DFT results

We ran optB88-vdW//r2SCAN+rVV10 on bis(ethylcyclopentadienyl)ruthenium adsorbed on a full inhibitor layer of 1,3-diisopropylimidazol-2-ylidene (bound by IiPr + H* → C9H17N2*; 0.7 per nm²) on methylated amorphous SiO2 (a model of SiOCH), with 2.8 Si-CH3 and 1.4 OH per nm² (1.45 nm² cell) (remark: not checked against measurements; one patch of a glass that a learned potential made; the slab may have a lower form) and found that its molecular E_ads, negative for exothermic adsorption is -1.07 eV.